Relaxed structures from a DFT study of Al(hfac)Cl2 adsorbed on Al/Cu-terminated η2-CuAl(001) (axes b < c < a)

They can include metastable forms and reference structures, such as a clean host or a free molecule. Learned potentials proposed many of the starting structures, and made any amorphous part.

A slab (Al73C5Cl2Cu66F6HO2), relaxed in rev-vdW-DF2 with the first 96 atoms held:
155
Lattice="12.7364 0 0 -3.9308 11.6078 0 0 0 30" pbc="T T F"
Al 2.988 1.012 6
Al 9.356 1.012 6
Cu 0.957 2.48 6.026
Cu 7.325 2.48 6.026
Al 1.677 4.881 6
Al 8.045 4.881 6
Cu -0.354 6.35 6.026
Cu 6.015 6.35 6.026
Al 0.367 8.75 6
Al 6.735 8.75 6
Cu -1.664 10.219 6.026
Cu 4.704 10.219 6.026
Al 0.236 0.08 6.053
Al 6.604 0.08 6.053
Al -1.074 3.949 6.053
Al 5.294 3.949 6.053
Al -2.385 7.819 6.053
Al 3.984 7.819 6.053
Cu 3.058 3.192 7.314
Cu 9.426 3.192 7.314
Cu 1.748 7.061 7.314
Cu 8.116 7.061 7.314
Cu 0.438 10.931 7.314
Cu 6.806 10.931 7.314
Cu 5.284 1.789 7.399
Cu 11.652 1.789 7.399
Cu 3.973 5.659 7.399
Cu 10.341 5.659 7.399
Cu 2.663 9.528 7.399
Cu 9.031 9.528 7.399
Al 0.909 2.464 8.638
Al 7.277 2.464 8.638
Al -0.401 6.334 8.638
Al 5.967 6.334 8.638
Al -1.711 10.203 8.638
Al 4.657 10.203 8.638
Al 3.487 1.181 8.86
Al 9.855 1.181 8.86
Al 2.177 5.05 8.86
Al 8.545 5.05 8.86
Al 0.866 8.919 8.86
Al 7.235 8.919 8.86
Al 4.754 3.767 9.083
Al 11.123 3.767 9.083
Al 3.444 7.636 9.083
Al 9.812 7.636 9.083
Al 2.134 11.505 9.083
Al 8.502 11.505 9.083
Cu 1.69 0.572 10.321
Cu 8.059 0.572 10.321
Cu 0.38 4.442 10.321
Cu 6.748 4.442 10.321
Cu -0.93 8.311 10.321
Cu 5.438 8.311 10.321
Cu 2.605 3.039 10.406
Cu 8.974 3.039 10.406
Cu 1.295 6.908 10.406
Cu 7.663 6.908 10.406
Cu -0.015 10.777 10.406
Cu 6.353 10.777 10.406
Al 3.986 1.35 11.72
Al 10.354 1.35 11.72
Al 0.37 2.282 11.668
Al 6.738 2.282 11.668
Cu 4.707 3.75 11.694
Cu 11.075 3.75 11.694
Al 2.676 5.219 11.72
Al 9.044 5.219 11.72
Al -0.941 6.151 11.668
Al 5.427 6.151 11.668
Cu 3.397 7.62 11.694
Cu 9.765 7.62 11.694
Al 1.366 9.088 11.72
Al 7.734 9.088 11.72
Al -2.251 10.02 11.668
Al 4.117 10.02 11.668
Cu 2.086 11.489 11.694
Cu 8.455 11.489 11.694
Cu 1.75 0.593 12.982
Cu 8.119 0.593 12.982
Cu 0.44 4.462 12.982
Cu 6.808 4.462 12.982
Cu -0.87 8.331 12.982
Cu 5.498 8.331 12.982
Cu 2.666 3.059 13.067
Cu 9.034 3.059 13.067
Cu 1.355 6.928 13.067
Cu 7.723 6.928 13.067
Cu 0.045 10.798 13.067
Cu 6.413 10.798 13.067
Al 4.659 3.734 14.305
Al 11.028 3.734 14.305
Al 3.349 7.604 14.305
Al 9.717 7.604 14.305
Al 2.039 11.473 14.305
Al 8.407 11.473 14.305
Al 7.212 2.442 14.544
Al 5.906 6.315 14.545
Al 0.852 2.426 14.551
Al -0.432 6.302 14.566
Al -1.712 10.225 14.607
Al 4.601 10.187 14.552
Al 9.8 1.164 14.745
Al 2.144 5.011 14.746
Al 0.85 8.908 14.7
Al 7.178 8.896 14.706
Al 3.418 1.196 14.789
Al 8.487 5.028 14.833
Cu -1.353 8.147 16.03
Cu 9.16 9.595 15.972
Cu 5.437 1.836 16.096
Cu 11.794 1.854 16.061
Cu -0.086 4.293 16.141
Cu 4.142 5.689 16.085
Cu 10.516 5.712 16.104
Cu 2.815 9.584 16.064
Cu 1.223 0.368 16.22
Cu 7.571 0.434 16.179
Cu 6.333 4.304 16.196
Cu 4.933 8.132 16.176
Al 2.623 7.348 17.122
Al 1.299 11.2 17.149
Al 7.748 11.255 17.14
Cu 9.7 1.124 17.235
Al 3.982 3.469 17.161
Cu 2.013 4.964 17.238
Cu 0.687 8.846 17.175
Cu 7.032 8.899 17.165
Cu 3.293 1.043 17.317
Al 1.302 2.582 17.33
Al 7.815 2.689 17.282
Al 6.466 6.509 17.301
Al 9.12 7.55 17.29
Al 5.049 10.355 17.317
Cu 8.511 5.112 17.448
Al 10.511 3.51 17.453
Al -0.044 6.449 17.468
Al -1.492 10.14 17.611
O 9.79 7.867 18.976
O -0.763 6.432 19.234
Al 10.125 6.003 19.397
C -2.192 9.044 19.367
Cl 11.091 3.631 19.619
F 8.501 10.294 19.658
C -0.344 7.491 20.045
C -0.972 8.676 20.11
F 1.894 6.68 20.221
C -3.065 9.914 20.268
F -2.401 11.059 20.586
H -0.557 9.424 20.788
C 0.811 7.122 20.938
Cl 9.368 5.917 21.377
F 9.307 9.322 21.423
F 1.228 8.169 21.679
F 0.476 6.114 21.773

A slab (Al73C5Cl2Cu66F6HO2), relaxed in rev-vdW-DF2 with the first 96 atoms held:
155
Lattice="12.7364 0 0 -3.9308 11.6078 0 0 0 30" pbc="T T F"
Al 2.988 1.012 6
Al 9.356 1.012 6
Cu 0.957 2.48 6.026
Cu 7.325 2.48 6.026
Al 1.677 4.881 6
Al 8.045 4.881 6
Cu -0.354 6.35 6.026
Cu 6.015 6.35 6.026
Al 0.367 8.75 6
Al 6.735 8.75 6
Cu -1.664 10.219 6.026
Cu 4.704 10.219 6.026
Al 0.236 0.08 6.053
Al 6.604 0.08 6.053
Al -1.074 3.949 6.053
Al 5.294 3.949 6.053
Al -2.385 7.819 6.053
Al 3.984 7.819 6.053
Cu 3.058 3.192 7.314
Cu 9.426 3.192 7.314
Cu 1.748 7.061 7.314
Cu 8.116 7.061 7.314
Cu 0.438 10.931 7.314
Cu 6.806 10.931 7.314
Cu 5.284 1.789 7.399
Cu 11.652 1.789 7.399
Cu 3.973 5.659 7.399
Cu 10.341 5.659 7.399
Cu 2.663 9.528 7.399
Cu 9.031 9.528 7.399
Al 0.909 2.464 8.638
Al 7.277 2.464 8.638
Al -0.401 6.334 8.638
Al 5.967 6.334 8.638
Al -1.711 10.203 8.638
Al 4.657 10.203 8.638
Al 3.487 1.181 8.86
Al 9.855 1.181 8.86
Al 2.177 5.05 8.86
Al 8.545 5.05 8.86
Al 0.866 8.919 8.86
Al 7.235 8.919 8.86
Al 4.754 3.767 9.083
Al 11.123 3.767 9.083
Al 3.444 7.636 9.083
Al 9.812 7.636 9.083
Al 2.134 11.505 9.083
Al 8.502 11.505 9.083
Cu 1.69 0.572 10.321
Cu 8.059 0.572 10.321
Cu 0.38 4.442 10.321
Cu 6.748 4.442 10.321
Cu -0.93 8.311 10.321
Cu 5.438 8.311 10.321
Cu 2.605 3.039 10.406
Cu 8.974 3.039 10.406
Cu 1.295 6.908 10.406
Cu 7.663 6.908 10.406
Cu -0.015 10.777 10.406
Cu 6.353 10.777 10.406
Al 3.986 1.35 11.72
Al 10.354 1.35 11.72
Al 0.37 2.282 11.668
Al 6.738 2.282 11.668
Cu 4.707 3.75 11.694
Cu 11.075 3.75 11.694
Al 2.676 5.219 11.72
Al 9.044 5.219 11.72
Al -0.941 6.151 11.668
Al 5.427 6.151 11.668
Cu 3.397 7.62 11.694
Cu 9.765 7.62 11.694
Al 1.366 9.088 11.72
Al 7.734 9.088 11.72
Al -2.251 10.02 11.668
Al 4.117 10.02 11.668
Cu 2.086 11.489 11.694
Cu 8.455 11.489 11.694
Cu 1.75 0.593 12.982
Cu 8.119 0.593 12.982
Cu 0.44 4.462 12.982
Cu 6.808 4.462 12.982
Cu -0.87 8.331 12.982
Cu 5.498 8.331 12.982
Cu 2.666 3.059 13.067
Cu 9.034 3.059 13.067
Cu 1.355 6.928 13.067
Cu 7.723 6.928 13.067
Cu 0.045 10.798 13.067
Cu 6.413 10.798 13.067
Al 4.659 3.734 14.305
Al 11.028 3.734 14.305
Al 3.349 7.604 14.305
Al 9.717 7.604 14.305
Al 2.039 11.473 14.305
Al 8.407 11.473 14.305
Al 7.237 2.421 14.546
Al -0.444 6.308 14.537
Al 5.884 6.328 14.514
Al -1.78 10.186 14.529
Al 0.847 2.44 14.559
Al 4.621 10.206 14.583
Al 3.433 1.168 14.721
Al 8.528 5.068 14.697
Al 0.823 8.909 14.745
Al 7.21 8.879 14.735
Al 9.782 1.168 14.825
Al 2.13 5.029 14.795
Cu 5.43 1.823 15.997
Cu 6.337 4.322 16.01
Cu 11.775 1.847 16.103
Cu 4.172 5.65 16.125
Cu 10.538 5.716 16.061
Cu 4.988 8.165 16.122
Cu 2.822 9.61 16.074
Cu 9.191 9.606 16.074
Cu 1.202 0.422 16.191
Cu 7.593 0.418 16.174
Cu -0.05 4.265 16.197
Cu -1.367 8.158 16.151
Cu 3.375 1.129 17.195
Al 10.339 3.511 17.184
Cu 8.427 5.062 17.162
Al 2.753 7.381 17.165
Al 9.094 7.411 17.158
Cu 0.755 8.859 17.242
Cu 7.093 8.866 17.223
Al -1.192 10.374 17.239
Al 7.654 11.259 17.164
Al 1.463 2.627 17.293
Cu 2.13 4.961 17.329
Al 0.099 6.468 17.289
Al 6.402 6.481 17.261
Cu 9.564 1.152 17.443
Al 7.613 2.737 17.352
Al 1.498 11.291 17.422
Al 5.027 10.275 17.508
Al 4.348 3.488 17.569
O 6.839 2.556 19.003
O 5.981 0.079 19.215
Al 7.702 0.863 19.406
C 5.507 3.025 19.361
Cl 4.436 9.966 19.637
F 6.382 5.243 19.736
C 4.997 0.656 20.02
C 4.756 1.977 20.081
F -0.15 10.218 20.235
C 5.65 4.225 20.294
F 4.42 4.736 20.58
H 3.962 2.308 20.751
C 0.393 11.268 20.928
Cl 8.37 1.233 21.384
F 6.252 3.941 21.468
F 3.326 0.223 21.641
F 1.281 10.728 21.793

A slab (Al73C5Cl2Cu66F6HO2), relaxed in rev-vdW-DF2 with the first 96 atoms held:
155
Lattice="12.7364 0 0 -3.9308 11.6078 0 0 0 30" pbc="T T F"
Al 2.988 1.012 6
Al 9.356 1.012 6
Cu 0.957 2.48 6.026
Cu 7.325 2.48 6.026
Al 1.677 4.881 6
Al 8.045 4.881 6
Cu -0.354 6.35 6.026
Cu 6.015 6.35 6.026
Al 0.367 8.75 6
Al 6.735 8.75 6
Cu -1.664 10.219 6.026
Cu 4.704 10.219 6.026
Al 0.236 0.08 6.053
Al 6.604 0.08 6.053
Al -1.074 3.949 6.053
Al 5.294 3.949 6.053
Al -2.385 7.819 6.053
Al 3.984 7.819 6.053
Cu 3.058 3.192 7.314
Cu 9.426 3.192 7.314
Cu 1.748 7.061 7.314
Cu 8.116 7.061 7.314
Cu 0.438 10.931 7.314
Cu 6.806 10.931 7.314
Cu 5.284 1.789 7.399
Cu 11.652 1.789 7.399
Cu 3.973 5.659 7.399
Cu 10.341 5.659 7.399
Cu 2.663 9.528 7.399
Cu 9.031 9.528 7.399
Al 0.909 2.464 8.638
Al 7.277 2.464 8.638
Al -0.401 6.334 8.638
Al 5.967 6.334 8.638
Al -1.711 10.203 8.638
Al 4.657 10.203 8.638
Al 3.487 1.181 8.86
Al 9.855 1.181 8.86
Al 2.177 5.05 8.86
Al 8.545 5.05 8.86
Al 0.866 8.919 8.86
Al 7.235 8.919 8.86
Al 4.754 3.767 9.083
Al 11.123 3.767 9.083
Al 3.444 7.636 9.083
Al 9.812 7.636 9.083
Al 2.134 11.505 9.083
Al 8.502 11.505 9.083
Cu 1.69 0.572 10.321
Cu 8.059 0.572 10.321
Cu 0.38 4.442 10.321
Cu 6.748 4.442 10.321
Cu -0.93 8.311 10.321
Cu 5.438 8.311 10.321
Cu 2.605 3.039 10.406
Cu 8.974 3.039 10.406
Cu 1.295 6.908 10.406
Cu 7.663 6.908 10.406
Cu -0.015 10.777 10.406
Cu 6.353 10.777 10.406
Al 3.986 1.35 11.72
Al 10.354 1.35 11.72
Al 0.37 2.282 11.668
Al 6.738 2.282 11.668
Cu 4.707 3.75 11.694
Cu 11.075 3.75 11.694
Al 2.676 5.219 11.72
Al 9.044 5.219 11.72
Al -0.941 6.151 11.668
Al 5.427 6.151 11.668
Cu 3.397 7.62 11.694
Cu 9.765 7.62 11.694
Al 1.366 9.088 11.72
Al 7.734 9.088 11.72
Al -2.251 10.02 11.668
Al 4.117 10.02 11.668
Cu 2.086 11.489 11.694
Cu 8.455 11.489 11.694
Cu 1.75 0.593 12.982
Cu 8.119 0.593 12.982
Cu 0.44 4.462 12.982
Cu 6.808 4.462 12.982
Cu -0.87 8.331 12.982
Cu 5.498 8.331 12.982
Cu 2.666 3.059 13.067
Cu 9.034 3.059 13.067
Cu 1.355 6.928 13.067
Cu 7.723 6.928 13.067
Cu 0.045 10.798 13.067
Cu 6.413 10.798 13.067
Al 4.659 3.734 14.305
Al 11.028 3.734 14.305
Al 3.349 7.604 14.305
Al 9.717 7.604 14.305
Al 2.039 11.473 14.305
Al 8.407 11.473 14.305
Al 7.213 2.442 14.544
Al 5.906 6.315 14.545
Al 0.852 2.426 14.551
Al -0.432 6.302 14.566
Al -1.711 10.225 14.607
Al 4.601 10.187 14.552
Al 9.8 1.164 14.745
Al 2.143 5.011 14.746
Al 0.85 8.908 14.7
Al 7.178 8.896 14.706
Al 3.418 1.196 14.789
Al 8.487 5.028 14.832
Cu -1.354 8.147 16.03
Cu 9.16 9.595 15.972
Cu 5.437 1.836 16.096
Cu 11.794 1.854 16.061
Cu -0.086 4.293 16.141
Cu 4.142 5.689 16.085
Cu 10.516 5.712 16.105
Cu 2.814 9.584 16.064
Cu 1.222 0.368 16.22
Cu 7.571 0.434 16.179
Cu 6.333 4.304 16.197
Cu 4.933 8.132 16.176
Al 2.622 7.348 17.122
Al 1.299 11.2 17.149
Al 7.749 11.255 17.14
Cu 9.7 1.123 17.235
Al 3.981 3.47 17.161
Cu 2.013 4.964 17.238
Cu 0.687 8.846 17.175
Cu 7.032 8.899 17.165
Cu 3.292 1.044 17.317
Al 1.301 2.582 17.331
Al 7.815 2.689 17.282
Al 6.466 6.51 17.301
Al 9.121 7.549 17.29
Al 5.05 10.355 17.317
Cu 8.511 5.112 17.447
Al 10.511 3.51 17.454
Al -0.045 6.449 17.47
Al -1.492 10.14 17.612
O 9.788 7.868 18.977
O -0.765 6.433 19.234
Al 10.123 6.002 19.399
C -2.194 9.044 19.367
Cl 11.092 3.631 19.62
F 8.499 10.294 19.657
C -0.346 7.491 20.045
C -0.974 8.676 20.111
F 1.894 6.686 20.222
C -3.067 9.915 20.267
F -2.403 11.062 20.583
H -0.559 9.424 20.79
C 0.808 7.119 20.939
Cl 9.367 5.919 21.379
F 9.307 9.325 21.424
F 1.219 8.163 21.689
F 0.474 6.105 21.767

A slab (Al73C5Cl2Cu66F6HO2), relaxed in rev-vdW-DF2 with the first 96 atoms held:
155
Lattice="12.7364 0 0 -3.9308 11.6078 0 0 0 30" pbc="T T F"
Al 2.988 1.012 6
Al 9.356 1.012 6
Cu 0.957 2.48 6.026
Cu 7.325 2.48 6.026
Al 1.677 4.881 6
Al 8.045 4.881 6
Cu -0.354 6.35 6.026
Cu 6.015 6.35 6.026
Al 0.367 8.75 6
Al 6.735 8.75 6
Cu -1.664 10.219 6.026
Cu 4.704 10.219 6.026
Al 0.236 0.08 6.053
Al 6.604 0.08 6.053
Al -1.074 3.949 6.053
Al 5.294 3.949 6.053
Al -2.385 7.819 6.053
Al 3.984 7.819 6.053
Cu 3.058 3.192 7.314
Cu 9.426 3.192 7.314
Cu 1.748 7.061 7.314
Cu 8.116 7.061 7.314
Cu 0.438 10.931 7.314
Cu 6.806 10.931 7.314
Cu 5.284 1.789 7.399
Cu 11.652 1.789 7.399
Cu 3.973 5.659 7.399
Cu 10.341 5.659 7.399
Cu 2.663 9.528 7.399
Cu 9.031 9.528 7.399
Al 0.909 2.464 8.638
Al 7.277 2.464 8.638
Al -0.401 6.334 8.638
Al 5.967 6.334 8.638
Al -1.711 10.203 8.638
Al 4.657 10.203 8.638
Al 3.487 1.181 8.86
Al 9.855 1.181 8.86
Al 2.177 5.05 8.86
Al 8.545 5.05 8.86
Al 0.866 8.919 8.86
Al 7.235 8.919 8.86
Al 4.754 3.767 9.083
Al 11.123 3.767 9.083
Al 3.444 7.636 9.083
Al 9.812 7.636 9.083
Al 2.134 11.505 9.083
Al 8.502 11.505 9.083
Cu 1.69 0.572 10.321
Cu 8.059 0.572 10.321
Cu 0.38 4.442 10.321
Cu 6.748 4.442 10.321
Cu -0.93 8.311 10.321
Cu 5.438 8.311 10.321
Cu 2.605 3.039 10.406
Cu 8.974 3.039 10.406
Cu 1.295 6.908 10.406
Cu 7.663 6.908 10.406
Cu -0.015 10.777 10.406
Cu 6.353 10.777 10.406
Al 3.986 1.35 11.72
Al 10.354 1.35 11.72
Al 0.37 2.282 11.668
Al 6.738 2.282 11.668
Cu 4.707 3.75 11.694
Cu 11.075 3.75 11.694
Al 2.676 5.219 11.72
Al 9.044 5.219 11.72
Al -0.941 6.151 11.668
Al 5.427 6.151 11.668
Cu 3.397 7.62 11.694
Cu 9.765 7.62 11.694
Al 1.366 9.088 11.72
Al 7.734 9.088 11.72
Al -2.251 10.02 11.668
Al 4.117 10.02 11.668
Cu 2.086 11.489 11.694
Cu 8.455 11.489 11.694
Cu 1.75 0.593 12.982
Cu 8.119 0.593 12.982
Cu 0.44 4.462 12.982
Cu 6.808 4.462 12.982
Cu -0.87 8.331 12.982
Cu 5.498 8.331 12.982
Cu 2.666 3.059 13.067
Cu 9.034 3.059 13.067
Cu 1.355 6.928 13.067
Cu 7.723 6.928 13.067
Cu 0.045 10.798 13.067
Cu 6.413 10.798 13.067
Al 4.659 3.734 14.305
Al 11.028 3.734 14.305
Al 3.349 7.604 14.305
Al 9.717 7.604 14.305
Al 2.039 11.473 14.305
Al 8.407 11.473 14.305
Al 7.205 2.459 14.55
Al -0.462 6.307 14.549
Al -1.772 10.181 14.539
Al 0.852 2.442 14.554
Al 5.982 6.319 14.61
Al 4.613 10.208 14.566
Al 3.434 1.161 14.745
Al 9.797 1.187 14.745
Al 2.116 5.034 14.705
Al 7.225 8.92 14.703
Al 8.498 4.999 14.787
Al 0.81 8.897 14.83
Cu 4.115 5.684 15.97
Cu 5.007 8.184 16.032
Cu 7.594 0.403 16.143
Cu 5.436 1.824 16.064
Cu 11.794 1.841 16.074
Cu 10.477 5.742 16.097
Cu 2.834 9.588 16.106
Cu 9.213 9.57 16.08
Cu 1.218 0.388 16.18
Cu -0.133 4.277 16.177
Cu 6.249 4.319 16.218
Cu -1.338 8.158 16.191
Al 4.001 3.508 17.139
Al 10.303 3.527 17.139
Al 7.686 11.225 17.125
Cu 3.328 1.132 17.234
Cu 9.671 1.138 17.238
Cu 2.001 4.945 17.163
Al 8.976 7.377 17.169
Cu 7.057 8.865 17.177
Al 1.315 2.584 17.318
Al 7.658 2.607 17.33
Cu 8.299 5.048 17.314
Al 0.099 6.495 17.307
Al 2.843 7.282 17.29
Al -1.149 10.345 17.276
Cu 0.875 8.849 17.446
Al 5.012 10.323 17.469
Al 1.49 11.334 17.452
Al 6.103 6.515 17.613
O 3.564 7.435 18.978
O 4.431 9.899 19.233
C 4.879 6.958 19.368
Al 2.699 9.121 19.399
Cl 2.025 11.581 19.622
F 4.018 4.722 19.656
C 5.406 9.313 20.045
C 5.625 7.99 20.112
F 6.699 11.312 20.222
C 4.715 5.735 20.267
F 5.94 5.229 20.583
H 6.408 7.647 20.791
C 6.099 10.309 20.939
F 4.068 5.982 21.423
Cl 2.04 8.718 21.375
F 7.058 9.728 21.688
F 5.218 10.914 21.767
